First-principles data

PBEsol gives Cr4SnS8 in F-43m a cell volume per atom of 19.2 Å³ per atom.

r2SCAN gives P substituting for Si (site 6 of 6) in SnGe3Si6 in R3m (1 in 42) (remark: doubtful) a calculated occupied-unoccupied gap of 0.000 eV.

rev-vdW-DF2 gives Hf₆NiPd₅Ga₆ intermetallic in P3 (long dopant–dopant distance) an average DOS within approximately ±0.4 eV of the Fermi level of 0.419 states/eV per atom.

r2SCAN predicts that Sr4Hf3TiO11 in Pm has a cell volume per atom of 14.1 Å³ per atom.

r2SCAN predicts that a neutral Cu vacancy in SrScCuTe3 in Cmcm (36-atom cell) has a mean radial shift ⟨Δr⟩ of the defect's first neighbours (negative if inward) of 0.017 Å and a maximum host-atom displacement of 0.076 Å.

PBEsol predicts that the (101̄0) face of W₂Fe₃Si (tungsten iron silicide) in P6₃/mmc (8.1 Å slab) has an average DOS within approximately ±0.2 eV of the Fermi level of 1.241 states/eV per atom, a spin polarisation of the electronic states near the Fermi level of -28.13 % and a largest local magnetic moment (spin contribution) of 2.289 μ_B.

SCAN+rVV10 predicts that Y₄Ru₃Rh intermetallic in P4/mmm has an average DOS within approximately ±0.4 eV of the Fermi level of 0.616 states/eV per atom.

HSE06 predicts that the (101) face of Hf₂WSi₂ (hafnium tungsten silicide) in P4/mbm (13.0 Å slab) has an average DOS within approximately ±0.2 eV of the Fermi level of 0.331 states/eV per atom.

PBEsol predicts that neutral carbon at an interstitial site (Cᵢ) in ZrCo₃Si₂ (zirconium cobalt silicide) in P6/mmm (36 atoms per supercell, pure elements as reference) has an energy of formation of 1.36 eV.

BEEF-vdW predicts that AsRhTe in Pca2₁ has a harmonic mean of the directional hole effective masses of 0.271 m_e.

PBEsol+DMFT gives the (112̄0) face of Co₃Ni₂ intermetallic in R3̄m (4.9 Å slab) a highest long-lived on-site d-electron moment in the paramagnetic (PM) phase of 1.380 μ_B, a largest instantaneous d-electron local moment of 1.797 μ_B and a quasiparticle mass renormalization of 3.198.

r2SCAN gives the (101̄0) face of Cu₅In intermetallic in P6̄2m (4.0 Å slab) an average DOS within approximately ±0.2 eV of the Fermi level of 0.352 states/eV per atom.

PBEsol+DMFT predicts that a lead-on-magnesium substitution (Pb_Mg) in MgRh₂ intermetallic in Fd3̄m (25% Pb doping) has a highest long-lived on-site d-electron moment in the paramagnetic (PM) phase of 0.113 μ_B and a largest instantaneous d-electron local moment of 1.212 μ_B.

HSE06 predicts that Ir(112̄0) in R3̄m (10.8 Å slab) has a calculated E_g of 0.00 eV. Experiment gives bulk Ir (fcc, Fm-3m) a band gap of 0 eV (a metal, no gap).

BEEF-vdW gives a substitutional yttrium impurity (Y_V) in V in Im3̄m (on 1 of 32 sublattice sites) a substitution energy of 2.41 eV.

BLYP gives the (010) surface of Sr3SSe2 in Immm (12.3 Å film) an ionization energy of 4.26 eV.